crystal & symmetry & functional & wavelength of the reflectance dip [nm] & reflectance at the local minimum of the reflection spectrum [%] \\
\hline
Ca$_{2}$SbSe & C2/m & r2SCAN+rVV10 & 510 & 16 \\
Ni$_{4}$AuZn$_{5}$ & P4/mmm & DFT-r2SCAN & 420 & 37 \\
SrMgIn & Pnma & DFT-r2SCAN & 460 & 53 \\
La$_{4}$AuSe$_{2}$S & P2/m & r2SCAN+rVV10 & 470 & 17 \\
LaPd$_{2}$Ag & R-3m & DFT-r2SCAN & 500 & 42 \\
Tb$_{5}$Si$_{3}$C & P6$_{3}$/mcm & DFT-r2SCAN & 690 & 41 \\
CaLaMg$_{2}$ & P4/mmm & DFT-r2SCAN & 610 & 54 \\
YbMo$_{6}$S$_{8}$ & R-3 & DFT-r2SCAN & 460 & 39 \\
BaCd$_{2}$ & Imma & DFT-r2SCAN & 450 & 52 \\
Ca7Al3N2 & Cmmm & DFT-r2SCAN & 620 & 33 \\
Nb$_{2}$NiGa$_{3}$ & P6$_{3}$/mmc & DFT-r2SCAN & 740 & 50 \\
V$_{2}$MoMn$_{3}$ & P4/mmm & DFT-r2SCAN & 520 & 48 \\
Ca$_{3}$ZnIn$_{3}$Ge$_{2}$ & P-62m & DFT-r2SCAN & 740 & 56 \\
AgAl & P2$_{1}$/m & DFT-r2SCAN & 610 & 65 \\
CuAuAl & Ama2 & DFT-r2SCAN & 520 & 50 \\
Cr2Ir3Zn & P4/mmm & DFT-r2SCAN & 480 & 58 \\